Computed values

When Mo(CO)6 adsorbed on a full inhibitor layer of pyrrole (bound by pyrrole → C4H4N* + ½ H2; 4.7 per nm²) on clean (110) surface of tungsten (1.48 nm² supercell) is calculated with r²SCAN+rVV10, the minimum O(molecule)–H(inhibitor) distance is 2.44 Å, the h(Mo) of the precursor above the uppermost heavy atom of the unperturbed layer is 1.8 Å and the total Bader charge of the adsorbed molecule is -0.05 e. We ran r²SCAN+rVV10 on the 6-cation-layer free-standing (100) slab of C2/m θ-Al2O3 (ε∥ = +2% (biaxial), both faces clean, (hkl) in the 11.8 × 2.9 × 5.6 Å setting) (remark: the same calculation in HSE06 missed its lab check; the k-mesh can miss a band edge) and found that its ionization energy (IE) from the bulk VBM to the mean vacuum level of the two faces is 6.96 eV. We ran optB88-vdW//rev-vdW-DF2 on the reaction 3 MoBr4(g) + SiCl4(g) + 8 H2(g) → Mo3Si(s) + 12 HBr(g) + 4 HCl(g) (remark: this method missed its lab check, putting depositions too far uphill) and found that its E_elec(products) − E_elec(reactants) is 5.57 eV, its thermodynamic driving force as ΔG of reaction at 200 °C, each gas at 1 bar is 2.85 eV, its thermodynamic driving force as ΔG of reaction at 300 °C, each gas at 1 bar is 2.30 eV and its thermodynamic driving force as ΔG of reaction at 400 °C, each gas at 1 bar is 1.78 eV. When the reaction Rh(C2H4)2(acac)* → Rh(C2H4)(acac)* + C2H4* on Rh(111) (acac: acetylacetonate) is calculated with RPBE//rev-vdW-DF2 (remark: this method puts whole depositions too far uphill), the ΔrE for separately adsorbed species is -0.20 eV. We ran HISS on Ir on Hf's site in monoclinic HfO2 (space group P21/c) (net spin 1 μB at charge 0 and 0 μB at charge -1) (remark: such values missed their lab check) and found that its lattice relaxation energy in charge state 0, starting from the relaxed structure of charge state -1 is 0.91 eV, its Huang-Rhys parameter for charge state 0, from the relaxed geometry of charge state -1 is 17, its 1D effective phonon energy ħΩ, charge 0, 0/-1 CCD is 45 meV, its lattice relaxation energy in charge state -1, starting from the relaxed structure of charge state 0 is 0.93 eV, its Huang-Rhys parameter for charge state -1, from the relaxed geometry of charge state 0 is 18 and its 1D effective phonon energy ħΩ, charge -1, 0/-1 CCD is 44 meV. When the band of the umbrella of CH3 bonded to N (2 modes per cell) at the reacting site after the step O-H* + Mo(NtBu)2(NMe2)2 → O-Mo(NtBu)2(NMe2)* + HNMe2 on α-cristobalite SiO2(101) with 4.9 single silanols per nm² (1.6 nm² cell) is calculated with rev-vdW-DF2 (remark: such values missed their lab check in r2SCAN+rVV10; the product may have lower forms), the intensity-weighted ⟨ν̃_harm⟩ is 1400 cm-1. When butanethiol adsorbed on a-Si3N4 surface at coverages of 4.3 nm⁻² for F and 4.3 nm⁻² for NH (1.16 nm² supercell) is calculated with rev-vdW-DF2//r²SCAN+rVV10 (remark: not checked against measurements; one patch of a glass that a learned potential made; the slab has a lower form), the E_ads of the molecule (negative = bound) is -0.65 eV. We ran r²SCAN+rVV10 on B substituting for Si at the coincidence interface of C54 TiSi2(001) with two sheets of graphene (most stable site, one solute atom per 0.59 nm², matched at 1:4 surface cells, rotated by 0.1°, graphene strained by -2.8% and -3.4%, with a the shortest axis and c the longest) (remark: an idealized interface, with no sites tried inside the graphene) and found that its nearest Si neighbour distance from the B solute is 2.02 Å, its nearest Ti neighbour distance from the B solute is 2.29 Å, its Bader charge of the B solute is -1.86 e and its V_Vor(B solute) is 14.2 Å^3.